First-principles data

Within HSE06 with spin–orbit coupling, Ca5Te4S (Immm) is found to have a thermopower S (undoped, T = 900 K) of -263 uV/K.
Within HSE06 with spin–orbit coupling, Heusler Fe2TiSi is found to have a thermopower S (undoped, T = 900 K) of 590 uV/K.
Ba2ZnBiP (No. 11) was studied in HSE06 with spin–orbit coupling, where its intrinsic Seebeck coefficient along the direction of highest electrical conductivity at room temperature equals 838 uV/K and its S (undoped, second-best conducting axis, 300 K) equals -198 uV/K.
Ba3Te2Se (No. 164) was studied in HSE06 with spin–orbit coupling, where its thermopower S (undoped, T = 900 K) equals -522 uV/K.
Within r²SCAN with spin–orbit coupling, Sr4Cu2O7 (No. 14) (remark: The undoped crystal's own electrons and holes change the coefficient by 10 μV/K or more up to 10¹⁹ per cm³ at 900 K, and the second set's often at heavier doping and lower temperature too. Those values hang on the gap, and on giving electrons and holes the same relaxation time. r2SCAN usually makes a gap too narrow) is found to have an intrinsic Seebeck coefficient along the direction of highest electrical conductivity at 900 K of -1 uV/K and an intrinsic Seebeck coefficient along the least conductive principal axis at 900 K of -270 uV/K.
Within r²SCAN with spin–orbit coupling, Cu4Mo5O17 (No. 2) (remark: The undoped crystal's own electrons and holes change the coefficient by 10 μV/K or more up to 10¹⁸ per cm³ at 600 K and up to 10²⁰ at 900 K, and the second set's often at heavier doping and lower temperature too. Those values, of which some even have their sign reversed, hang on the gap, and on giving electrons and holes the same relaxation time. r2SCAN usually makes a gap too narrow. HSE06 gives these bands a gap of 1.65 eV; The holes are so heavy that they may hop rather than move in bands, which the calculation assumes) is found to have a thermopower S (undoped, T = 600 K) of -270 uV/K and a thermopower S (undoped, T = 900 K) of -219 uV/K.
Bi2TeI (No. 166) was studied in HSE06 with spin–orbit coupling, where its thermoelectric power of the undoped crystal parallel to the a axis at room temperature equals 5 uV/K, its Sc (undoped, 300 K) equals 118 uV/K, its Sc (undoped, 600 K) equals 23 uV/K and its Sc (undoped, 900 K) equals -49 uV/K.
Within r²SCAN with spin–orbit coupling, Sc2S3 (Fddd) is found to have a thermopower S (undoped, T = 600 K) of -306 uV/K.